Sr$_{4}$Ga$_{3}$Sn intermetallic (Pmm2) by r²SCAN => compression modulus 34 GPa
ordered PtIn$_{0.5}$Al$_{0.5}$ (P6$_{3}$/mmc) by r²SCAN => compression modulus 161 GPa
C$_{8}$H$_{12}$FeK$_{2}$N$_{12}$ (R$\bar{3}$) by r²SCAN+rVV10 => compression modulus 21 GPa
Pd$_{3}$Ag$_{4}$ intermetallic (Immm) by r²SCAN => compression modulus 135 GPa
Na6Be8O11 (P-1) by r²SCAN => compression modulus 74 GPa
LaYMgZn intermetallic (P4mm) by r²SCAN => compression modulus 44 GPa
ordered Ba$_{0.25}$Sr$_{0.5}$Ca$_{0.25}$S (P2/m) by r²SCAN+rVV10 => compression modulus 54 GPa
L12 MgAl$_{3}$ by r²SCAN => compression modulus 75 GPa
Hf$_{2}$ZrIrAu$_{2}$Al$_{3}$ (Amm2) by r²SCAN => compression modulus 159 GPa
bismuth sulfide (Bi$_{5}$S$_{7}$) (C2/m) by r²SCAN+rVV10 => compression modulus 44 GPa
iron tantalum oxide (FeTaO$_{4}$) (Pnc2) by r²SCAN+U => compression modulus 207 GPa
magnesium iron germanide (MgFeGe$_{4}$) (I4/mcm) by r²SCAN => compression modulus 62 GPa
Y$_{6}$Ru$_{5}$Pt intermetallic (Immm) by r²SCAN => compression modulus 120 GPa
SrRhSn intermetallic (P4/nmm) by r²SCAN => compression modulus 52 GPa
YMg$_{3}$Au$_{4}$ intermetallic (P4/mmm) by r²SCAN => compression modulus 90 GPa
strontium gold germanide (SrAuGe$_{2}$) (Cmcm) by r²SCAN => compression modulus 66 GPa
Hf$_{2}$Rh intermetallic (I4/mmm) by r²SCAN => compression modulus 157 GPa
La$_{4}$Ir$_{2}$Cu intermetallic (C2/m) by r²SCAN => compression modulus 51 GPa
La$_{3}$Mg$_{2}$Al intermetallic (P4/mmm) by r²SCAN => compression modulus 37 GPa
Nb$_{8}$PdGe$_{2}$Sb$_{4}$ (I$\bar{4}$2m) by r²SCAN => compression modulus 160 GPa
La$_{4}$Cu$_{3}$Ag intermetallic (Pmm2) by r²SCAN => compression modulus 49 GPa
La$_{2}$Rh$_{4}$ZnGa$_{3}$ intermetallic (P$\bar{4}$m2) by r²SCAN => compression modulus 124 GPa
barium calcium iron oxide (Ba$_{2}$CaFeO$_{6}$) (Fm$\bar{3}$m) by r²SCAN+U => compression modulus 118 GPa
rubidium lead chloride (Rb$_{2}$PbCl$_{6}$) (Fm$\bar{3}$m) by r²SCAN+rVV10 => compression modulus 18 GPa